First-principles data

SrZr$_2$F$_{10}$ (C2/c, monoclinic); DFT (r2SCAN); field gradient Vzz (Sr) -3.44 ×10²¹ V/m²; field gradient's asymmetry (Sr) 0.31; quadrupole coupling size (Sr) 25.4 MHz; highest NQR line (Sr) 4.20 MHz; field gradient Vzz (Zr) 4.70 ×10²¹ V/m²; field gradient's asymmetry (Zr) 0.34